a free-standing (011) film of 12 cation layers cut from polar orthorhombic (Pca21) ZrO2, polar axis c, with 1 × (F⁻ added on the positive face and O replaced by F on the negative face) per 38 Å² cell
functional: PBEsol on r²SCAN+rVV10 geometries
remark: not checked against measurements; the bare film is only metastable
surface charge-pair formation energy E_f with respect to the clean film (per pair, HF in, H2O out, favorable if negative): -4.457 eV